Compound	Symmetry	Case	Method	Remark	Result	experiment
Sc2PbSnO6	R3	[1-100], [11-20] shear strain component = +2.25%	GGA-PBEsol	doubtful	directionally averaged hole effective mass (harmonic mean) 2.213 m_e	-
MgCdZnO3	P21	-	mBJ	-	directionally averaged hole effective mass (harmonic mean) 1.378 m_e	-
ScInAl2O6	R3	-	GGA-PBEsol	doubtful	directionally averaged hole effective mass (harmonic mean) 1.706 m_e	-
CdZn4S4Se	R3m	[1-100], [0001] shear strain component = +2.25%	GGA-PBEsol	-	directionally averaged hole effective mass (harmonic mean) 0.347 m_e	-
RbMgScN2	P-4m2	-	r²SCAN	-	directionally averaged hole effective mass (harmonic mean) 1.612 m_e	-
BAl2PAs2	Imm2	-	WC	-	directionally averaged hole effective mass (harmonic mean) 0.249 m_e	-
cubic RbPbI3	Pm-3m	-	AM05	-	directionally averaged hole effective mass (harmonic mean) 0.133 m_e	-
ScCu2InO4	C2/m	-	LDA	doubtful	directionally averaged hole effective mass (harmonic mean) 3.552 m_e	-
ordered SnSe0.5Te0.5	-	two-dimensional crystal	GGA-PBEsol	-	directionally averaged hole effective mass (harmonic mean) 0.054 m_e	-
Mg2CdZnO4	R-3m	-	GGA-PBEsol	doubtful	directionally averaged hole effective mass (harmonic mean) 1.083 m_e	-
InYAl2N4	P-42m	-	GGA-PBEsol	-	directionally averaged hole effective mass (harmonic mean) 1.348 m_e	-
NaInO2	R-3m	-2% uniaxial strain along [11-20]	GGA-PBEsol	doubtful	directionally averaged hole effective mass (harmonic mean) 1.405 m_e	-
TiSiC2	P3m1	(0001) in-plane biaxial strain of -1.2%	GGA-PBE	doubtful	directionally averaged hole effective mass (harmonic mean) 0.854 m_e	-
ordered Mg0.375Zn0.625S	Pm	(100) in-plane biaxial strain of +1%	LDA	-	directionally averaged hole effective mass (harmonic mean) 0.511 m_e; elastic strain energy 1.355 meV per atom; mean in-plane stress σ_∥ (positive = tensile) 1.188 GPa	-
BaCaTi2O6	P4/mmm	(001) in-plane biaxial strain of +1.5%	GGA-PBEsol	doubtful	directionally averaged hole effective mass (harmonic mean) 1.191 m_e	-
4H-carborundum	-	(0001) in-plane biaxial strain of -0.8%	GGA-PBEsol	-	directionally averaged hole effective mass (harmonic mean) 0.728 m_e; elastic strain energy 2.557 meV per atom; mean in-plane stress σ_∥ (positive = tensile) -4.942 GPa	unstrained SiC (4H, P63mc): hole mass = 1 m_e (density-of-states)
ordered Na0.5Li0.5S	P3m1	-	GGA-PBE	-	directionally averaged hole effective mass (harmonic mean) 1.346 m_e	-
ordered In0.5Ga0.5S	P-6m2	-	PBE+D3	-	directionally averaged hole effective mass (harmonic mean) 0.336 m_e	-
ordered Ge0.5Si2.5N4	Pm	(001) in-plane biaxial strain of -3.6%	vdW-DF-cx	doubtful	directionally averaged hole effective mass (harmonic mean) 1.436 m_e	-
ZrCl4	P2/c	-	rev-vdW-DF2	doubtful	directionally averaged hole effective mass (harmonic mean) 1.758 m_e	-
Rb2KBiF6	Fm-3m	-	r²SCAN	-	directionally averaged hole effective mass (harmonic mean) 2.025 m_e	-
MoSeTe	P-6m2	P-6m2 chemical order, 7% hetero-pairs	optB88-vdW	-	directionally averaged hole effective mass (harmonic mean) 0.984 m_e	-
Sn4SSeTe2	-	sheet	rev-vdW-DF2	-	directionally averaged hole effective mass (harmonic mean) 0.330 m_e	-
sulvanite Cu3NbS4	P-43m	-	GGA-PBE	-	directionally averaged hole effective mass (harmonic mean) 0.831 m_e	-
RbCuTiN2	P-4m2	-1.5% uniaxial strain along [100]	GGA-PBEsol	-	directionally averaged hole effective mass (harmonic mean) 1.321 m_e; elastic strain energy 1.784 meV per atom; uniaxial stress σ (positive in tension) -2.238 GPa	-
BaSrZr2O6	P4/mmm	(001) in-plane biaxial strain of +2%	GGA-PBEsol	doubtful	directionally averaged hole effective mass (harmonic mean) 1.274 m_e	-
YInGa2O6	P-3m1	-	r²SCAN	-	directionally averaged hole effective mass (harmonic mean) 2.030 m_e; modulus of rigidity (Hill average) 79.50 GPa; VRH Young's modulus 209.1 GPa; C11 275.0 GPa; C12 139.6 GPa	-
Sc4InGaN6	Pm	-	LDA	doubtful	directionally averaged hole effective mass (harmonic mean) 0.556 m_e	-
InGa2Sb3	I-4m2	-	r²SCAN	doubtful: the gap is so narrow that the bands may be inverted	directionally averaged hole effective mass (harmonic mean) 0.043 m_e	-
In2SeS	P3m1	-	r2SCAN+D3(BJ)	-	directionally averaged hole effective mass (harmonic mean) 0.293 m_e	-
GaB4P5	Cm	-	GFN1-xTB (tight binding)	-	directionally averaged hole effective mass (harmonic mean) 0.247 m_e; modulus of rigidity (Hill average) 92.48 GPa; VRH Young's modulus 224.4 GPa; Poisson's ratio from the Hill-averaged bulk and shear moduli 0.213; empirically predicted hardness H_V 13.96 GPa	-
B5P3As2	R3m	biaxially strained by +3% in the (0001) plane, cell otherwise fixed	LDA	-	directionally averaged hole effective mass (harmonic mean) 0.268 m_e; elastic strain energy 27.79 meV per atom; mean in-plane stress σ_∥ (positive = tensile) 11.51 GPa	-